DFT results

According to ωB97X-D3(BJ), gaseous HfF4(PMe3)⁻ (doublet, anion of: tetrafluoro(trimethylphosphine)hafnium) (remark: the ion is at best metastable) has a shortest Hf-F distance (center to ligand) of 1.974 Å, a longest Hf-F distance (center to ligand) of 1.999 Å, a Hf-P distance of 2.696 Å, a smallest F-Hf-F angle of 92 degrees, a largest F-Hf-F angle of 165 degrees and a smallest F-Hf-P angle of 83 degrees.

At the ωB97X-D3(BJ) level, gaseous HfF4(thf)⁺ (doublet, in loosely held pieces, cation of: tetrafluoro(tetrahydrofuran)hafnium) shows a shortest Hf-F distance of 1.889 Å and a Hf-O distance of 4.258 Å.